Calculated properties

Compound  Case  Theory  Shortest bond from adsorbate N to surface Mo [Å]  Largest change in N-N bond length on adsorption [Å]
N₂ adsorbed on the clean Mo(110) surface  coverage 0.89 per nm², intact  r2SCAN+rVV10  2.06  0.220